First-principles data

Compound & Space group & System & Method & Remark & Isotropic ⁹³Nb hyperfine coupling a [MHz] & Axial ⁹³Nb hyperfine coupling b (A∥ = a + 2b) [MHz] \\
\hline
monoclinic ZrO2 & P21/c & Ge on Zr's site next to Nb on Zr's site, charge 0, spin 1/2, about C1 symmetry, nucleus: Nb with 7 O at 1.94 to 2.30 Å, part of the defect, 3.88 Å from the atom with the most spin & r2SCAN on HSE06 geometries & transition-metal guests' couplings missed their lab check; this charge is never the stable one; in a test radical the isotropic part was over 25% off the all-electron value & -11.9 & 2.09 \\